Calculated properties

crystal & case & method & remark & transition level above valence band (+2/+1) [eV] & transition level below conduction band (+2/+1) [eV] \\
\hline
baddeleyite-type hafnium(IV) oxide & Os substituting for Hf, net spin 2 μB at charge +2 and 3 μB at charge +1 & HISS & this method missed its lab check & 1.56 & 5.02 \\